First-principles data

- magnesium platinum antimonide (MgPt7Sb2) (I4/mmm, no. 139): DFT-r2SCAN interband imaginary permittivity ε″ at 3 eV 12, interband imaginary permittivity ε″ at 5 eV 6.6
- Fe2CuAl intermetallic (I4/mmm, no. 139): DFT-r2SCAN interband imaginary permittivity ε″ at 0.5 eV 37, interband imaginary permittivity ε″ at 0.75 eV 29, interband imaginary permittivity ε″ at 1 eV 27, interband imaginary permittivity ε″ at 1.25 eV 24, interband imaginary permittivity ε″ at 1.5 eV 20, interband imaginary permittivity ε″ at 2 eV 15
- Mg4Ni3Pd (R-3m): DFT-r2SCAN interband imaginary permittivity ε″ at 3 eV 12, interband imaginary permittivity ε″ at 5 eV 3.4
- MgPd3 intermetallic (Pmmn, no. 59): DFT-r2SCAN interband imaginary permittivity ε″ at 3 eV 11, interband imaginary permittivity ε″ at 5 eV 5.4
- Mo6AlSn intermetallic (Pm-3, no. 200): DFT-r2SCAN interband imaginary permittivity ε″ at 0.5 eV 69, interband imaginary permittivity ε″ at 0.75 eV 57, interband imaginary permittivity ε″ at 1 eV 41, interband imaginary permittivity ε″ at 1.25 eV 39, interband imaginary permittivity ε″ at 1.5 eV 34, interband imaginary permittivity ε″ at 2 eV 32
- calcium zinc aluminum germanide (Ca3ZnAl3Ge2) (P-62m, no. 189): DFT-r2SCAN interband imaginary permittivity ε″ at 3 eV 18, interband imaginary permittivity ε″ at 5 eV 5.1
- rubidium palladium telluride (RbPdTe) (C2/m, no. 12): r²SCAN+rVV10 interband imaginary permittivity ε″ at 3 eV 3.3, interband imaginary permittivity ε″ at 5 eV 6.2
- lanthanum nickel rhodium germanide (La2NiRhGe4) (Amm2, no. 38): DFT-r2SCAN interband imaginary permittivity ε″ at 0.5 eV 48, interband imaginary permittivity ε″ at 0.75 eV 33, interband imaginary permittivity ε″ at 1 eV 24, interband imaginary permittivity ε″ at 1.25 eV 17, interband imaginary permittivity ε″ at 1.5 eV 18, interband imaginary permittivity ε″ at 2 eV 14
- Zr3Cu2 (I4/mmm): DFT-r2SCAN interband imaginary permittivity ε″ at 0.5 eV 85, interband imaginary permittivity ε″ at 0.75 eV 59, interband imaginary permittivity ε″ at 1 eV 30, interband imaginary permittivity ε″ at 1.25 eV 20, interband imaginary permittivity ε″ at 1.5 eV 23, interband imaginary permittivity ε″ at 2 eV 24
- Pt3Au5 intermetallic (P2/m, no. 10): DFT-r2SCAN interband imaginary permittivity ε″ at 0.5 eV 58, interband imaginary permittivity ε″ at 0.75 eV 38, interband imaginary permittivity ε″ at 1 eV 32, interband imaginary permittivity ε″ at 1.25 eV 25, interband imaginary permittivity ε″ at 1.5 eV 20, interband imaginary permittivity ε″ at 2 eV 15
- Sr2Ag3In6 (P-62m): DFT-r2SCAN interband imaginary permittivity ε″ at 3 eV 13, interband imaginary permittivity ε″ at 5 eV 3.0
- yttrium nickel silver germanide (Y2Ni3AgGe4) (P-4m2, no. 115): DFT-r2SCAN interband imaginary permittivity ε″ at 0.5 eV 35, interband imaginary permittivity ε″ at 0.75 eV 32, interband imaginary permittivity ε″ at 1 eV 28, interband imaginary permittivity ε″ at 1.25 eV 23, interband imaginary permittivity ε″ at 1.5 eV 18, interband imaginary permittivity ε″ at 2 eV 12
- yttrium scandium telluride (YSc6Te8) (Fm-3m, no. 225): r²SCAN+rVV10 interband imaginary permittivity ε″ at 3 eV 5.4, interband imaginary permittivity ε″ at 5 eV 7.1
- strontium ruthenium germanide (SrRu2Ge2) (I4/mmm, no. 139): DFT-r2SCAN interband imaginary permittivity ε″ at 0.5 eV 29, interband imaginary permittivity ε″ at 0.75 eV 43, interband imaginary permittivity ε″ at 1 eV 27, interband imaginary permittivity ε″ at 1.25 eV 14, interband imaginary permittivity ε″ at 1.5 eV 13, interband imaginary permittivity ε″ at 2 eV 12
- barium ruthenium rhodium silicide (Ba2RuRhSi2) (P-4m2, no. 115): r²SCAN+rVV10 interband imaginary permittivity ε″ at 3 eV 8.5, interband imaginary permittivity ε″ at 5 eV 4.5
- La6ScZn5 intermetallic (Cmmm, no. 65): DFT-r2SCAN interband imaginary permittivity ε″ at 3 eV 8.8, interband imaginary permittivity ε″ at 5 eV 5.2
- PdPt2Ga2 intermetallic (R-3m, no. 166): DFT-r2SCAN interband imaginary permittivity ε″ at 3 eV 11, interband imaginary permittivity ε″ at 5 eV 8.7
- BaNi2Cu intermetallic (R3m, no. 160): DFT-r2SCAN interband imaginary permittivity ε″ at 3 eV 10, interband imaginary permittivity ε″ at 5 eV 3.7
- barium strontium gallium germanide (BaSrGa2Ge2) (P6_3/mmc, no. 194): DFT-r2SCAN interband imaginary permittivity ε″ at 0.5 eV 15, interband imaginary permittivity ε″ at 0.75 eV 22, interband imaginary permittivity ε″ at 1 eV 14, interband imaginary permittivity ε″ at 1.25 eV 11, interband imaginary permittivity ε″ at 1.5 eV 11, interband imaginary permittivity ε″ at 2 eV 14
- titanium palladium nitride (Ti2PdN) (Cmcm, no. 63): DFT-r2SCAN interband imaginary permittivity ε″ at 0.5 eV 52, interband imaginary permittivity ε″ at 0.75 eV 44, interband imaginary permittivity ε″ at 1 eV 36, interband imaginary permittivity ε″ at 1.25 eV 28, interband imaginary permittivity ε″ at 1.5 eV 32, interband imaginary permittivity ε″ at 2 eV 21
- strontium rhodium titanium oxide (Sr3RhTi2O9) (P4/mmm, no. 123): DFT-r2SCAN interband imaginary permittivity ε″ at 3 eV 4.2, interband imaginary permittivity ε″ at 5 eV 7.0
- Zr2Ir2Ga intermetallic (Immm, no. 71): DFT-r2SCAN interband imaginary permittivity ε″ at 3 eV 15, interband imaginary permittivity ε″ at 5 eV 13
- TiNi2Zn intermetallic (Fm-3m, no. 225): DFT-r2SCAN interband imaginary permittivity ε″ at 3 eV 26, interband imaginary permittivity ε″ at 5 eV 6.0
- SrAu3Al3 intermetallic (Pmmn, no. 59): DFT-r2SCAN interband imaginary permittivity ε″ at 3 eV 11, interband imaginary permittivity ε″ at 5 eV 5.6
- magnesium molybdenum boride (MgMoB4) (Immm, no. 71): DFT-r2SCAN interband imaginary permittivity ε″ at 0.5 eV 69, interband imaginary permittivity ε″ at 0.75 eV 47, interband imaginary permittivity ε″ at 1 eV 32, interband imaginary permittivity ε″ at 1.25 eV 24, interband imaginary permittivity ε″ at 1.5 eV 15, interband imaginary permittivity ε″ at 2 eV 11
- Ta6W5Rh intermetallic (Immm, no. 71): DFT-r2SCAN interband imaginary permittivity ε″ at 0.5 eV 99, interband imaginary permittivity ε″ at 0.75 eV 65, interband imaginary permittivity ε″ at 1 eV 44, interband imaginary permittivity ε″ at 1.25 eV 35, interband imaginary permittivity ε″ at 1.5 eV 34, interband imaginary permittivity ε″ at 2 eV 24
- Rh3Au2In8 intermetallic (Cmmm, no. 65): DFT-r2SCAN interband imaginary permittivity ε″ at 0.5 eV 78, interband imaginary permittivity ε″ at 0.75 eV 52, interband imaginary permittivity ε″ at 1 eV 37, interband imaginary permittivity ε″ at 1.25 eV 26, interband imaginary permittivity ε″ at 1.5 eV 21, interband imaginary permittivity ε″ at 2 eV 14
- CaMgAgGa intermetallic (F-43m, no. 216): DFT-r2SCAN interband imaginary permittivity ε″ at 0.5 eV 8.1, interband imaginary permittivity ε″ at 0.75 eV 52, interband imaginary permittivity ε″ at 1 eV 51, interband imaginary permittivity ε″ at 1.25 eV 37, interband imaginary permittivity ε″ at 1.5 eV 27, interband imaginary permittivity ε″ at 2 eV 14
- Sr2Au3Zn4Ga intermetallic (P-4m2, no. 115): DFT-r2SCAN interband imaginary permittivity ε″ at 0.5 eV 82, interband imaginary permittivity ε″ at 0.75 eV 38, interband imaginary permittivity ε″ at 1 eV 36, interband imaginary permittivity ε″ at 1.25 eV 32, interband imaginary permittivity ε″ at 1.5 eV 28, interband imaginary permittivity ε″ at 2 eV 17
- SrLaPt10 intermetallic (Pmmm, no. 47): DFT-r2SCAN interband imaginary permittivity ε″ at 0.5 eV 77, interband imaginary permittivity ε″ at 0.75 eV 46, interband imaginary permittivity ε″ at 1 eV 49, interband imaginary permittivity ε″ at 1.25 eV 38, interband imaginary permittivity ε″ at 1.5 eV 30, interband imaginary permittivity ε″ at 2 eV 24
- SrMg3Ni (Pm-3m): DFT-r2SCAN interband imaginary permittivity ε″ at 3 eV 7.8, interband imaginary permittivity ε″ at 5 eV 3.5
- Ni5Ga3Sn2 (Cmcm): DFT-r2SCAN interband imaginary permittivity ε″ at 3 eV 11, interband imaginary permittivity ε″ at 5 eV 12